Task: estimate the r²SCAN result for hexagonal Hf3Mo3SiSb2 in P-62m, No. 189.
Answer: ΔHf -0.52 eV atom⁻¹

Q: What does r²SCAN give for orthorhombic NaLi2CaF5 in Pmm2, No. 25?
A: The ΔHf is -3.40 eV atom⁻¹.

Task: estimate the r²SCAN result for monoclinic SbAsO4 in P2_1/m, No. 11.
Answer: ΔHf -1.37 eV atom⁻¹

Task: estimate the r²SCAN result for trigonal Sr2LaNi in P-3m1, No. 164.
Answer: ΔHf -0.13 eV atom⁻¹

Task: estimate the r2SCAN+rVV10 result for rhombohedral Hf2BCl2 in R-3m, No. 166.
Answer: ΔHf -1.48 eV atom⁻¹

Q: What does r²SCAN give for monoclinic LiAlBr4 in P2_1/m, No. 11?
A: The ΔHf is -1.46 eV atom⁻¹.

Q: What does vdW-DF-cx give for LuSI in Pmmn?
A: The ΔHf is -1.78 eV atom⁻¹.

Task: estimate the r²SCAN result for tetragonal CrSBr in P4_2/mmc, No. 131.
Answer: ΔHf -1.04 eV atom⁻¹